Computed values

- C11H11NO6 (P-1): r2SCAN+rVV10 formation energy -0.38 eV/atom
- Al$_{3}$Zn$_{2}$Sr$_{3}$ (Cmcm): r²SCAN volume 26.8 Å³/atom
- Rb2ThF6 (P-62m): r²SCAN shear modulus 20.4 GPa, Young's modulus 53.6 GPa, Poisson ratio 0.31, density 5.50 g/cm³, hydrostatic bulk modulus 46.6 GPa, universal anisotropy index 0.88
- Ga$_{9}$Co$_{4}$Zr$_{11}$ (Cmmm): r²SCAN volume 17.5 Å³/atom
- In$_{3}$Au$_{2}$Y$_{3}$ (P-62m): r²SCAN interband ε2 (0.5 eV) 51, interband ε2 (0.75 eV) 38, interband ε2 (1 eV) 39, interband ε2 (1.25 eV) 40, interband ε2 (1.5 eV) 33, interband ε2 (2 eV) 14
- Pd$_{4}$Ca$_{3}$Sb$_{2}$ (C2/m): r²SCAN absorption of a small sphere in water (400 to 700 nm) 23 μm²/μm³, absorption of a small sphere in water (700 to 1350 nm) 5.2 μm²/μm³
- K2AgNpCl8 (P2/m): r2SCAN+U magnetisation 0.062 T
- PdCuSe (C2/m): r²SCAN elastic constant (C11) 179 GPa, elastic constant (C12) 88.5 GPa, elastic constant (C13) 92.7 GPa, elastic constant (C22) 125 GPa, elastic constant (C23) 85.5 GPa, elastic constant (C33) 97.8 GPa
- Rh$_{2}$MnAs (Immm): r²SCAN mean Bader basin volume (Mn) 10.2 Å³, mean Bader basin volume (Rh) 15.8 Å³, mean Bader basin volume (As) 14.7 Å³
- SnIr$_{2}$Nb$_{2}$Ge (Pm): r²SCAN volume 18.9 Å³/atom
- CaBa$_{2}$C$_{6}$O$_{6}$N$_{6}$ (R-3): GW (G₀W₀@r2SCAN) calculated least direct gap 7.27 eV, quasiparticle weight at valence top 0.79, quasiparticle weight at conduction bottom 0.82, calculated band gap with spin-orbit coupling 7.22 eV, calculated least direct gap with spin-orbit coupling 7.27 eV
- Sr2ZnNbO6 (C2/m): HSE calculated gap of one spin 5.44 eV